a-MoO₃ with 4.1 OH/nm² (Mo native oxide model), H2O adsorbed on a full inhibitor layer of butylphosphonic acid (bound by BuPO3H2 + OH* → PC4H10O3* + H2O; 3.4 per nm²), surface cell area 1.46 nm², p = 10 Pa | transition-state theory on optB88-vdW//r2SCAN+rVV10 (remark: r2SCAN+rVV10 missed its lab check on layers' densities and losses; one patch of a glass that a learned potential made) | log10 of the equilibrium site occupancy (fraction of sites) by the intact molecule at 250 °C, neglecting reactions -7.2